First-principles data

near-interfacial V_O defect with one S atom added, a-La₂O₃ on a-SiO₂, 1.8 Å from interface 1 on the amorphous La₂O₃ side
functional: HISS
remark: one site in one model; a nearby site is lower; a lower state of another sort isn't counted; the defect moves or rebonds away from this site; includes a wider rearrangement of the stack; its depth differs with its charge; not checked against measurements
S binding energy at fixed charge state q = +1 (free-atom reference, positive = bound): 5.13 eV

N vacancy with added S near the interface of Si₃N₄ on the polar faces of GaN, Ga-face GaN(0001)/Si₃N₄, interface no. 1, 1.4 Å on the GaN side
functional: HSE06
remark: one site in one model; not checked against measurements
S binding energy at fixed charge state q = +1 (free-atom reference, positive = bound): 4.60 eV
energy released on binding a free S atom when EF lies at the top of the GaN valence band: 3.71 eV
E_bind(S) (isolated-atom reference, exothermic positive, EF at midgap of GaN): 4.60 eV

near-interfacial V_O defect with one S atom added, a-HfO₂ on a-In₂O₃, 5.4 Å from interface 1 on the amorphous HfO₂ side
functional: r2SCAN
remark: one site in one model; a nearby site is lower; a lower state of another sort isn't counted; a lower structure may be missing; not checked against measurements
S binding energy at fixed charge state q = +2 (free-atom reference, positive = bound): 2.25 eV

near-interfacial V_O defect with one S atom added, a-Al₂O₃ on a-InGaZnO₄, 2.4 Å from interface 1 on the amorphous InGaZnO₄ side
functional: HSE06
remark: one site in one model; a nearby site is lower; a lower state of another sort isn't counted; a lower structure may be missing; the passivant doesn't stay bonded at the defect; includes a wider rearrangement of the stack; an unsure charge correction; not checked against measurements
Eb(S) at EF = EV of a-InGaZnO₄ (vs. free S atom, Eb > 0 means bound): 11.06 eV
energy required to remove the S atom to a free atom, with the Fermi level at midgap of amorphous InGaZnO₄: 5.82 eV